r²SCAN predicts that O8 Sr1 Te1 V2 (C2/m, #12) (remark: has imaginary modes) has a largest imaginary phonon frequency of -201 cm-1, a maximum phonon frequency of 981 cm-1 and a frequency of the uppermost LO branch as q → 0 of 981 cm-1.
r²SCAN and HSE06 predicts that monoclinic Ba$_{2}$CuSi$_{2}$O$_{7}$ (remark: has imaginary modes) has a high-frequency dielectric constant of 2.98, an ε$_{ionic}$ of 6.96, an index of refraction of 1.73, a birefringence of 0.051, a below-gap reflectance of 0.071 and an electronic polarizability α$_{e}$ of 17.1 Å³ per formula unit.